With RPBE//rev-vdW-DF2, we obtain for Si2H6(ads) → SiH3SiH2(ads) + H(ads) on Si-terminated NbSi2(10-12), CH3O-precovered at 7.8 nm⁻² (1.53 nm² cell) (remark: the surface itself rearranges; an adsorbed state may be short-lived; the barrier may be far too high, as the top wasn't joined to the reactant; no saddle, as the path falls straight to the products) a height of the proposed path's energy maximum above the individually adsorbed products of 0.34 eV.